1. cubic Ba2PdZrO6 (space group Fm-3m, #225), at 300 K: DFT-r2SCAN median phonon MFP for thermal transport 51 nm, median phonon group velocity (heat-carrying modes) 3.2 km/s, median τ of heat-carrying phonons 12 ps
2. orthorhombic Ca3Pd4Ge4 (space group Immm, #71), at 300 K: DFT-r2SCAN median phonon MFP for thermal transport 26 nm, median phonon group velocity (heat-carrying modes) 2.2 km/s, median τ of heat-carrying phonons 11 ps